* cubic NbV2O7 (niobium vanadium oxide) (Pa-3): r²SCAN+U volume 16.7 Å³ per atom